Calculated properties

We ran SevenNet-l3i5 (machine-learned potential) on a Ge substitutional on Al (site 2 of 2) in Al2B4N5As [R3, #146] (substituted fraction x = 1/8) and found that its substitutional energy is 3.6 eV.

We ran HSE on a Se substitutional on Te in Sn3Te2S2 [P-1, #2] (substituted fraction x = 1/10) (remark: doubtful: it includes the strain energy of another functional's geometry) and found that its substitutional energy is -0.2 eV.

We ran PET-MAD-S 1.6 (machine-learned potential) on a Na substitutional on Nb (12-fold site) in Nb3B4 [C2/m, #12] (substituted fraction x = 1/15) and found that its substitutional energy is 3.0 eV.

When an Ag substitutional on Au (next to 6 Al and 3 Sc) in ScAuAl [P-62c, #190] (substituted fraction x = 1/12) is calculated with r²SCAN (remark: doubtful: it relaxed to a cell whose proportions differ from the given one's by over 8%), the substitutional energy is 1.3 eV.